Computed values

We ran vdW-DF2 on Zn3GeO4 (R3m) (+0.5% biaxial strain in the (0001) plane) and found that its energy relative to the unstrained structure is 0.471 meV per atom and its mean in-plane stress σ∥ (positive = tensile) is 1.117 GPa. We ran MACE-MPA-0 (machine-learned potential) on orthorhombic AgCuAs2S2 (No. 31) (+1% biaxial strain in the (001) plane) and found that its energy relative to the unstrained structure is 0.617 meV per atom and its mean in-plane stress σ∥ (positive = tensile) is 0.446 GPa. We ran MACE-MPA-0 (machine-learned potential) on tetragonal Ni6InAs (No. 123) (-1.2% biaxial strain in the (100) plane) and found that its energy relative to the unstrained structure is 2.516 meV per atom and its mean in-plane stress σ∥ (positive = tensile) is -2.803 GPa. We ran DFT (PBEsol) on In2GaPAs2 (P3m1) (+2% uniaxial strain along [0001]) and found that its energy relative to the unstrained structure is 3.295 meV per atom and its σ (uniaxial, tension positive) is 2.116 GPa. We ran PET-OMat-S (machine-learned potential) on rutile TiO2 (-1% biaxial strain in the (001) plane) and found that its energy relative to the unstrained structure is 2.245 meV per atom and its mean in-plane stress σ∥ (positive = tensile) is -3.390 GPa. When a 2D form of SnPbSSe (-1.5% biaxial strain in its plane) is calculated with DFT (LDA), the energy relative to the unstrained structure is 4.432 meV per atom and the mean in-plane 2D stress (positive = tensile) is -1.112 N/m. When Sb2STe2 (R3m) (+0.75% biaxial strain in the (0001) plane) is calculated with SevenNet-0+D3(BJ) (machine-learned potential), the energy relative to the unstrained structure is 0.421 meV per atom and the mean in-plane stress σ∥ (positive = tensile) is 0.299 GPa. When orthorhombic MnSiN2 (No. 33) (+3% shear strain between [100] and [001]) is calculated with MACE-MPA-0 (machine-learned potential), the energy relative to the unstrained structure is 1.507 meV per atom and the τ is 1.463 GPa. When MgO (Fm-3m) (-1.5% biaxial strain in the (111) plane) is calculated with DFT (LDA), the energy relative to the unstrained structure is 5.571 meV per atom and the mean in-plane stress σ∥ (positive = tensile) is -6.689 GPa. We ran MACE-MPA-0 (machine-learned potential) on hexagonal Rb3Sb (-4.5% uniaxial strain along [1-100]) and found that its energy relative to the unstrained structure is 3.601 meV per atom and its σ (uniaxial, tension positive) is -0.542 GPa. We ran vdW-DF-C09 on orthorhombic CdSb (No. 61) (+1% biaxial strain in the (001) plane) and found that its energy relative to the unstrained structure is 1.285 meV per atom and its mean in-plane stress σ∥ (positive = tensile) is 0.721 GPa. When tetragonal Ga4P3As (No. 115) (-1.6% biaxial strain in the (001) plane) is calculated with GFN1-xTB (tight binding), the energy relative to the unstrained structure is 3.845 meV per atom and the mean in-plane stress σ∥ (positive = tensile) is -1.715 GPa. When tetragonal LuSi2NbO8 (No. 119) (-1.5% biaxial strain in the (001) plane) is calculated with DFT (LDA), the energy relative to the unstrained structure is 6.454 meV per atom and the mean in-plane stress σ∥ (positive = tensile) is -6.647 GPa. When monoclinic Fe3Ni2 (No. 12) (-0.75% uniaxial strain along [001]) is calculated with MEAM (force field), the energy relative to the unstrained structure is 0.587 meV per atom and the σ (uniaxial, tension positive) is -2.128 GPa. When monoclinic Mo2SSe3 (No. 10) (+4.5% shear strain between [010] and [001]) is calculated with MACE-MPA-0+D3(BJ) (machine-learned potential), the energy relative to the unstrained structure is 1.307 meV per atom and the τ is 0.426 GPa. When orthorhombic In5P2As3 (No. 44) (+1.5% biaxial strain in the (010) plane, other dimensions held) is calculated with DFT (r2SCAN), the energy relative to the unstrained structure is 5.409 meV per atom and the mean in-plane stress σ∥ (positive = tensile) is 2.068 GPa.